First-principles data

When the recoil ejection of AlF from the surface of fluorinated α-Al₂O₃(1-102) (terminal F 8.2 nm⁻², bridging F 8.2 nm⁻²) (AlF given 15.79 eV along the outward surface normal as one unit, bound to the surface by 3 Al-O and 2 Al-F bonds, Al 1.57 Å beneath the top atom, 1.22 nm² cell, T = 0 K, one MD run) is calculated with r²SCAN molecular dynamics, the outward z-displacement of AlF at time 6.67 fs is 0.54 Å, the outward z-displacement of AlF at time 13.58 fs is 1.06 Å, the outward z-displacement of AlF at time 21.04 fs is 1.58 Å, the outward z-displacement of AlF at time 28.03 fs is 2.01 Å, the outward z-displacement of AlF at time 37.32 fs is 2.54 Å and the outward z-displacement of AlF at time 47.78 fs is 3.06 Å.